Computed values

Formula  Space group  Case  Functional  Remark  M_tot per cell [μB]  Maximum spin magnetic moment on a single atom [μB]
LiHTe  Pmc21  substitutional phosphorus on the tellurium site (PTe) (site 2 of 2), x_P = 25%  LDA  doubtful  0.491  0.140
ordered Ga0.625Al0.375As0.5Sb0.5  Cm  substitutional tin on the antimony site (SnSb) (site 1 of 4), site fraction 1/8  HSE06  doubtful  0.000  0.000
ordered MnClBr0.5I0.5  Cm  substitutional indium on the manganese site (InMn) (next to 3 Br and 3 Cl), site fraction 1/8  SOGGA  doubtful: the moment doesn't fit the electron count, so bands are partly filled on this k-mesh  4.663  4.389
InGaAlN3  Cc  Si substituting for N (next to 1 Al, 2 Ga and 1 In), 4.17% Si  LDA  -  1  0.487
PbN3Cl  P21/m  neutral missing nitrogen atom (VN) (site 3 of 3), 40-atom simulation cell  PBEsol  doubtful  0.333  0.031
Li2PbF6  R3  neutral Li interstitial, 36-atom cell  PBEsol  -  1  0.199
Al5In2P3As4  P1  neutral missing indium atom (VIn) (next to 1 As and 3 P), 42-atom simulation cell  PBEsol+D3  -  0.947  0.198
γ-GaSe  R3m  In substituting for Se (site 2 of 2), 1 in 14  rVV10  doubtful  0.396  0.037